## SrScAg2 [P4/mmm], Au_Ag defect, 1 in 16
GGA-PBEsol results
substitution energy: -1.06 eV

## PtAuGa2(0 1 0) [Pmc21], 12.7 Å film
GGA-PBEsol results
surface energy: 1.39 J/m²

## AgCu7 [P2/m]
r²SCAN results
volume: 12.2 Å³ per atom

## HfNb2MoC4(0 1 0) [C2/m], 7.9 Å film
HSE12s results
calculated band gap: 0.00 eV

## Al6Ge5 [R-3c], Zn_Ge defect (4-fold site), 1 in 30
HSE results
remark: doubtful
calculated widest gap near the Fermi level: 0.279 eV

## Pt5Se9Te [P1], Nb_Pt defect (site 5 of 5), 1 in 10
rVV10 results
density of states within about 0.4 eV of the Fermi level: 0.340 states/eV per atom

## Sc4Si2TeSe [P2/m]
r²SCAN+SOC results
remark: doubtful: it includes the strain energy of another functional's geometry
energy of mixing from Sc2SiTe and Sc2SiSe in the R-3m structure: 17.10 meV/atom

## Y2Zn6Ge3 [P-62m]
PET-MAD-S 1.6 (machine-learned potential) results
formation energy: -0.45 eV per atom